PBE run on RbSbF6 (#1) finished: mass per unit volume = 1.86 g/cm^3, atomization energy per atom = 3.81 eV atom⁻¹
r2SCAN+U run on BaMn3O4 (Ama2) finished: mass per unit volume = 4.91 g/cm^3
r2SCAN+U run on Ba3V4O12 (#35) finished: mass per unit volume = 5.31 g/cm^3, signed distance to the hull of all other phases (positive above) = 178 meV atom⁻¹
r2SCAN run on Mn2Rh5AlB2 (#127) finished: mass per unit volume = 9.00 g/cm^3, atomization energy per atom = 5.63 eV atom⁻¹, total density of states (TDOS) at E_F = 0.282 per eV per atom
r2SCAN run on NaPd2Sb2 (I4/mmm) finished: mass per unit volume = 6.90 g/cm^3, atomization energy per atom = 3.31 eV atom⁻¹, total density of states (TDOS) at E_F = 0.45 per eV per atom
r2SCAN+rVV10 run on LuBiTe3 (R3m) finished: mass per unit volume = 7.57 g/cm^3, signed distance to the hull of all other phases (positive above) = 23 meV atom⁻¹, atomization energy per atom = 3.82 eV atom⁻¹
r2SCAN run on Nb2V2IrAl (#63) finished: mass per unit volume = 9.17 g/cm^3, signed distance to the hull of all other phases (positive above) = 32 meV atom⁻¹, atomization energy per atom = 5.97 eV atom⁻¹, total density of states (TDOS) at E_F = 0.62 per eV per atom
r2SCAN+rVV10 run on BiMgO2Cl (#11) finished: mass per unit volume = 5.67 g/cm^3, signed distance to the hull of all other phases (positive above) = 92 meV atom⁻¹, atomization energy per atom = 4.30 eV atom⁻¹